Simulation summary

1. MgYScAl (F-43m), (110) surface, 7.5 Å slab: PET-OMAD-S (machine-learned potential) surface energy σ 1.12 J m-2